r2SCAN predicts that NaMg2InSe4 in #121 has a hole mass (harmonic mean over directions) of 0.647 m_e.

r2SCAN predicts that Cd7S3SeTe3 in R3m has a lattice constant a of 4.385 Å, a lattice constant c of 75.36 Å, a density of 5.339 g/cm³ and a mean distance to the nearest neighbour of 2.641 Å.

r2SCAN gives V2Cr3 in #139 (-1% biaxial strain in the (110) plane) a lowest optical phonon at the zone centre (negative if imaginary) of 126.8 cm⁻¹.

r²SCAN-L gives In2Al3P4As in #160 an energy of formation of -0.5 eV/atom.